Simulation summary

formula, space group, method, remark, magnetic moment [μB per atom], measured
hexagonal CrAs, "P6_3/mmc, #194", r2SCAN+rVV10, -, 0.0, "CrAs (zincblende, F-43m): saturation moment per atom 1.5 μB (film, 300 K, epitaxial on GaAs(001), field in plane, SQUID magnetometry)"
orthorhombic AgInTe2, "Pna2_1, #33", r2SCAN+rVV10, -, 0.0, -
tetragonal CuPd6PtS8, "P-4, #81", r²SCAN, -, 0.0, -
cubic LaEuNi4, "F-43m, #216", r²SCAN, the magnetic order is undecided, 0.0, -
tetragonal LiNd5S8, "I-4, #82", r²SCAN, 4f moments left out, 0.0, -
tetragonal Zn4PNCl2, "I-42m, #121", r2SCAN+rVV10, -, 0.0, -
Pb2HfO4, Aea2, r²SCAN, -, 0.0, -
Lu6Sc5SiO17N, Cm, r2SCAN0, -, 0.0, -
monoclinic Cs3ZnVSe5, "C2/m, #12", r2SCAN+rVV10, -, 0.0, -
rhombohedral LaGaO3, "R-3c, #167", HSE, -, 0.0, -
rhombohedral Al3Mo8N16, "R-3m, #166", r²SCAN, -, 0.0, -
trigonal Pb2Sc9N6S2, "P-3m1, #164", GGA-PBEsol, -, 0.0, -
monoclinic Na2Pd3Pt3GeSi3, "Pm, #6", r²SCAN, -, 0.0, -
rhombohedral Ba2As, "R-3m, #166", vdW-DF-cx, -, 0.0, -
hexagonal Pt4Si7, "P6_3/mmc, #194", r²SCAN, -, 0.0, -
hexagonal Li2Sr2AgAsTe2, "P6_3/mmc, #194", r2SCAN+rVV10, -, 0.0, -
tetragonal LiInI2, "I-42d, #122", HSE06+D3, -, 0.0, -
Ta4W5, I4/mmm, r²SCAN, -, 0.0, -
cubic In4TaF9, "P-43m, #215", r2SCAN+rVV10, -, 0.0, -
orthorhombic Pd4Au2Hg2Sb, "Cmmm, #65", r²SCAN, -, 0.0, -
monoclinic BeGeAsP, "Cc, #9", r²SCAN, -, 0.0, -
triclinic Ca5YWO7F5, "P1, #1", r2SCAN+rVV10, -, 0.0, -
orthorhombic BiIn2O3F3, "Pbcm, #57", r2SCAN+rVV10, -, 0.0, -
Mg6TiO8, Fm-3m, r²SCAN, -, 0.0, -